ScCuSnS₃ (110) (Cmc2₁, No. 36), t_film = 10.8 Å by r2SCAN meta-GGA -> electron affinity 3.71 eV
Y2TeSe (R3m), Cl substituting for Se, 1 in 7 by MS-B86bl -> density of states within about 0.4 eV of the Fermi level 0.464 states/eV per atom
chromium(V) fluoride (CrF₅) (Pbcm, No. 57), Mn incorporated on the Cr sublattice, on 1 of 4 sublattice sites by r²SCAN+rVV10 (remark: doubtful) -> substitution energy 1.42 eV
TiMo5Al2 (R-3m), neutral Al vacancy, 32-atom cell, from the pure elements by SOGGA11 (remark: doubtful: it includes the strain energy of another functional's geometry) -> defect formation energy -0.33 eV
cobalt phosphosulphide (CoPS) (Pmn2₁, No. 31), (110) facet, t_film = 13.3 Å by HISS -> theoretical smallest direct gap 1.510 eV
TiHf₂NbO₈ (Cmmm, No. 65), neutral vacancy on the O sublattice (next to 2 Hf and 1 Nb), supercell size: 24 atoms by TASK -> net spin moment of the cell 2 μB
Pb₃SnSe₄ (110) (P4/mmm, No. 123), t_film = 12.1 Å by HSE06 hybrid DFT -> electron affinity 3.20 eV
BaCaGe (Pnma, No. 62), Na incorporated on the Ca sublattice, on 1 of 8 sublattice sites by HSE06 hybrid DFT -> theoretical widest gap near the Fermi level 0.506 eV, theoretical gap between filled and empty levels 0.000 eV